Computed values

## La4InSnGe4 in P4/m
PET-OMat-S (machine-learned potential) results
remark: without LO-TO splitting
maximum zone-center phonon frequency (no LO-TO splitting): 196 cm⁻¹

## Sn3Cu2AuPd6 in Pmmm, (010) plane strained biaxially by -0.75%
DFT (PBEsol) results
remark: without LO-TO splitting
maximum zone-center phonon frequency (no LO-TO splitting): 207 cm⁻¹

## ZnCd3STe3 in R3m
DFT (PBEsol) results
remark: without LO-TO splitting
maximum zone-center phonon frequency (no LO-TO splitting): 269 cm⁻¹

## Sn4Te5S in C2/m
PET-MAD-S 1.6 (machine-learned potential) results
remark: doubtful: it relaxed to a cell whose proportions differ from the given one's by over 8%; without LO-TO splitting
maximum zone-center phonon frequency (no LO-TO splitting): 166 cm⁻¹

## MoVSi in Pnma
PET-OMat-S (machine-learned potential) results
remark: without LO-TO splitting
maximum zone-center phonon frequency (no LO-TO splitting): 480 cm⁻¹

## Ni2PtTiGe2 in P4mm
hybrid DFT (HSE06) results
remark: without LO-TO splitting
maximum zone-center phonon frequency (no LO-TO splitting): 291 cm⁻¹

## HfFeRhAl in F-43m
MACE-MPA-0 (machine-learned potential) results
remark: without LO-TO splitting
maximum zone-center phonon frequency (no LO-TO splitting): 285 cm⁻¹

## PdRu3Ti8 in P4/mmm
DFT (r2SCAN) results
remark: without LO-TO splitting
maximum zone-center phonon frequency (no LO-TO splitting): 337 cm⁻¹